Calculations on the (11-20) surface of CoNiCu2 (R3m) (3.7 Å film) with HISS yield a density of states within about 0.2 eV of the Fermi level of 0.213 states/eV per atom, a spin polarisation near the Fermi level of 7.75 % and a largest spin moment on one atom of 2.375 μB.
With PBEsol, we obtain for Ni_{Co} in CoAl₁₁ (P3̄m1) (substituted fraction x = 1/4) a substitution energy of -0.22 eV.
Calculations on a vanadium dopant on a molybdenum site (site 2 of 3) in Ti₂Mo₅ (R3̄m) (substituted fraction x = 1/20) with r2SCAN yield a lattice constant a of 4.435 Å, a lattice constant c of 19.17 Å, a mean distance from the doped site to its 14 nearest neighbours of 2.897 Å and a change in volume per atom of -0.418 %.
Calculations on yttrium hexaboride(110) (Pm3̄m) (14.4 Å thick film) with PBEsol yield a work function of 5.27 eV. Experimentally, YB6 (Pm-3m) has a work function of 2.22 eV (thermionic emission).
Calculations on CaGa3Al (I4mm) with r2SCAN yield a density of states within about 0.2 eV of the Fermi level of 0.179 states/eV per atom.
Calculations on Zn_{Hg} (next to 2 Se and 2 Te) in Hg₃SeTe₂ (Imm2) (substituted fraction x = 1/15) with SevenNet-l3i5 (machine-learned potential) yield a substitution energy of -0.61 eV.
With MACE-MPA-0 (machine-learned potential), we obtain for Al_{Ga} in ordered In₀.₆Ga₀.₄N (I4̄m2) (substituted fraction x = 1/10) a substitution energy of -1.80 eV.
With PBEsol, we obtain for a neutral Ti vacancy (site 2 of 2) in Ti4Pd5Zn (P4/mmm) (40-atom cell) a density of states within about 0.4 eV of the Fermi level of 0.970 states/eV per atom.
With r2SCAN, we obtain for the (11-20) surface of Y4SnC2Bi (P-6m2) (5.4 Å film) a calculated band gap of 0.00 eV.
With HSE06+D3, we obtain for Sn_{As} in AsOF (Pna2₁) (substituted fraction x = 1/8) a calculated widest gap near the Fermi level of 2.852 eV, a calculated gap between filled and empty levels of 1.838 eV, a net spin moment of the cell of 1 μB and a largest spin moment on one atom of 0.439 μB.
Calculations on ordered InP₀.₄As₀.₆(100) (C2) (4.7 Å thick film) with PET-MAD-S 1.6 (machine-learned potential) yield a surface energy of 1.01 J/m².
With HSE06+D3, we obtain for Sb₂SSeTe (Cm) a volume of 28.3 Å³ per atom.
Calculations on cadmium monoxide(0001) (P6₃/mmc) (9.5 Å thick film) with HSE06 yield a calculated band gap of 1.65 eV. Measurements on bulk CdO (Fm-3m) find an optical gap of 2.5 eV.
With r²SCAN+D4, we obtain for Hg_{Al} (site 3 of 4) in GaAl₂N₂As (P3m1) (substituted fraction x = 1/16) (remark: doubtful) a substitution energy of 3.49 eV.
With rev-vdW-DF2, we obtain for Hᵢ⁰ in Rh₅GaS₈ (F222) (cell size N_atoms = 28) a density of states within about 0.4 eV of the Fermi level of 0.436 states/eV per atom.
With r²SCAN+SOC, we obtain for NbWMo₄(010) (Cmm2) (6.7 Å thick film) a work function of 4.77 eV.
With r2SCAN, we obtain for Vac_{Sr}⁰ in SrIrIn₆ (Pmma) (cell size N_atoms = 32) a mean outward shift of the defect site's first shell of neighbours of -0.070 Å and a largest shift of a host atom of 0.116 Å.
With PBEsol, we obtain for WCuAl(0001) (P3₁12) (8.5 Å thick film) a surface energy of 1.84 J/m².
Calculations on WMo3S2Te6 (P3m1) with optB88-vdW yield a calculated gap between filled and empty levels of 0.000 eV.
With r2SCAN, we obtain for tetragonal caesium perrhenate(001) (I4₁/amd) (14.7 Å thick film) a calculated band gap of 4.49 eV.
With r2SCAN, we obtain for Ti₂V₄Pd₃ (Fmm2) an energy of formation of -0.15 eV per atom.
With HSE06, we obtain for Hᵢ⁰ in Hg₄SSe₂Te (I4̄2m) (cell size N_atoms = 32) a calculated gap between filled and empty levels of 0.000 eV.
Calculations on Mn substituting for Ir in Sr2CaLaIr (P4/mmm) (1 in 6) with PET-OMat-S (machine-learned potential) yield a substitution energy of 2.54 eV.
Calculations on Sb_{Ga}⁰ in GaAl₃As₂Sb₂ (P4̄m2) (cell size N_atoms = 32) with r2SCAN yield a net spin moment of the cell of 0.000 μB and a largest spin moment on one atom of 0.000 μB.
Calculations on Cd₃Hg₄STe₆ (Cm) with PET-MAD-S 1.6 (machine-learned potential) yield a volume of 33.8 Å³ per atom.
Calculations on BaVNiAs₂(100) (I4̄m2) (7.9 Å thick film) with r2SCAN yield a density of states within about 0.2 eV of the Fermi level of 0.413 states/eV per atom, a spin polarisation near the Fermi level of 62.39 % and a largest spin moment on one atom of 1.917 μB.
With HISS, we obtain for KZnP(112̄0) (P6₃/mmc) (4.0 Å thick film) an electron affinity of 1.25 eV.
Calculations on ZnBi₂F₈(010) (C2/m) (3.7 Å thick film) with HSE06 yield a calculated band gap of 5.51 eV.
With BEEF-vdW, we obtain for PrRuGe(100) (P4/nmm) (4.2 Å thick film) a work function of 3.72 eV.
Calculations on ordered Mg₀.₂Cd₀.₈Se (Cm) with vdW-DF3-opt2 yield a mean electron mass of 0.08 electron masses.
Calculations on Ca_{Yb} in YbPdCu₄ (F4̄3m) (substituted fraction x = 1/4) with SOGGA11 yield a substitution energy of 0.58 eV.
With PBEsol, we obtain for W_{Nb} in Ta₂NbCN₂ (P3m1) (substituted fraction x = 1/4) a substitution energy of 0.47 eV.